Computed values

With r²SCAN, we obtain for Ca₈Mg₂Ir in C2/m, no. 12 an average volume per atom of 33.6 Å3/atom. Calculations on WRuZn in P4/nmm with r²SCAN yield an average volume per atom of 14.4 Å3/atom. Calculations on RhPd5 in Cmmm with r²SCAN yield an average volume per atom of 14.8 Å3/atom. Calculations on Rb₂TlSbCl₆ in P2₁/c, no. 14 with r²SCAN+rVV10 yield an average volume per atom of 32.3 Å3/atom. Calculations on Ca₃Ir₄Ga₄ in I4̄3m, no. 217 with r²SCAN yield an average volume per atom of 20.1 Å3/atom. Calculations on Cr₂Rh₆Pd in C2/m, no. 12 with r²SCAN yield an average volume per atom of 13.8 Å3/atom. With r²SCAN+rVV10, we obtain for C17H18O4S in P21 an average volume per atom of 9.2 Å3/atom. With r²SCAN, we obtain for Li₄SnO₄ in Cmcm, no. 63 an average volume per atom of 10.4 Å3/atom. Calculations on Cu₆AlO₈Cl in R3̄m, no. 166 with r²SCAN yield an average volume per atom of 11.1 Å3/atom. With r²SCAN, we obtain for AgSe in C2/m, no. 12 an average volume per atom of 22.0 Å3/atom. Calculations on Ba₃Al₂N₄ in C2/c, no. 15 with r²SCAN yield an average volume per atom of 17.5 Å3/atom. Calculations on NaSi₂BO₆ in C2/c, no. 15 with r²SCAN yield an average volume per atom of 11.1 Å3/atom.